{"compound": "Sb₂SSeI₂", "space_group": "Pmn2₁", "method": "PBE+D3(BJ)", "volume [Å³ per atom]": 29.8}
{"compound": "GaZn₂Si", "space_group": "Fm3̄m", "system": "under an applied pressure of 4 GPa", "method": "MACE-MPA-0 (machine-learned potential)", "volume [Å³ per atom]": 15.9}
{"compound": "Rb3Na2Br5", "space_group": "I4/mmm", "system": "+3% biaxial strain in the (001) plane", "method": "PET-MAD-S 1.6+D3(BJ) (machine-learned potential)", "volume [Å³ per atom]": 36.8}
{"compound": "InScYN₃", "space_group": "Imm2", "method": "PET-OMat-S (machine-learned potential)", "volume [Å³ per atom]": 13.1}
{"compound": "Zr₂BiKO₆", "space_group": "P4/mmm", "method": "DFT (PBE)", "volume [Å³ per atom]": 14.4}
{"compound": "cubic AgRb₂SbCl₆", "system": "-1.2% (111) biaxial strain", "method": "r2SCAN meta-GGA", "volume [Å³ per atom]": 29.6}
{"compound": "PbGe₇", "space_group": "P3m1", "method": "GFN1-xTB (tight binding)", "volume [Å³ per atom]": 26.2}
{"compound": "TiZnH₆", "space_group": "Imma", "method": "DFT (PBE)", "volume [Å³ per atom]": 9.2}
{"compound": "Al₂LuYO₆", "space_group": "P3̄m1", "system": "-2% (101̄0) biaxial strain", "method": "DFT (PBEsol)", "volume [Å³ per atom]": 11.3}
{"compound": "Cs3MnZn2F9", "space_group": "P63/mmc", "method": "PBE+U", "volume [Å³ per atom]": 17.0}
{"compound": "W₂GeSiO₈", "space_group": "Pmmm", "method": "DFT (PBE)", "volume [Å³ per atom]": 10.4}
{"compound": "Cr₃P", "space_group": "I4̄", "system": "+1.5% (001) biaxial strain", "method": "DFT (PBE)", "remark": "doubtful", "volume [Å³ per atom]": 11.8}
{"compound": "Ga2Al2P3As", "space_group": "Pm", "system": "+3.6% biaxial strain in the (100) plane", "method": "GFN1-xTB (tight binding)", "volume [Å³ per atom]": 23.2}
{"compound": "GaAl2N3", "space_group": "P3m1", "method": "DFT (PBEsol)", "volume [Å³ per atom]": 10.8}
{"compound": "TaTiSiGe", "space_group": "Pmmm", "system": "-1.5% (001) biaxial strain", "method": "PET-OMat-S (machine-learned potential)", "volume [Å³ per atom]": 15.9}
{"compound": "BC₂N", "space_group": "Pmm2", "system": "-1.5% (100) biaxial strain", "method": "SevenNet-0+D3(BJ) (machine-learned potential)", "volume [Å³ per atom]": 5.7}
{"compound": "ordered Na₀.₂₅Rb₀.₇₅H", "space_group": "Pmmm", "system": "Pmmm-type ordering", "method": "r2SCAN meta-GGA", "volume [Å³ per atom]": 23.8}
{"compound": "Nb₂TaTiN₄", "space_group": "P3m1", "system": "-1.5% (0001) biaxial strain", "method": "DFT (PBEsol)", "volume [Å³ per atom]": 9.9}
{"compound": "Sb2TiAlO6", "space_group": "Pmm2", "method": "DFT (PBEsol)", "volume [Å³ per atom]": 12.1}
{"compound": "ZnPbTe₂", "space_group": "R3̄m", "method": "DFT (PBEsol)", "volume [Å³ per atom]": 27.4}
{"compound": "Sc2Se2Te", "space_group": "I-4m2", "method": "SevenNet-0 (machine-learned potential)", "volume [Å³ per atom]": 29.2}
{"compound": "Ga2AlP3", "space_group": "P3m1", "method": "DFT-LDA", "volume [Å³ per atom]": 19.8}
{"compound": "Nb₂HfMnO₈", "space_group": "P2", "method": "PBE+U", "volume [Å³ per atom]": 12.3}
{"compound": "ordered Ga₀.₅Al₀.₅N", "space_group": "P3m1", "method": "optB88-vdW", "volume [Å³ per atom]": 11.2}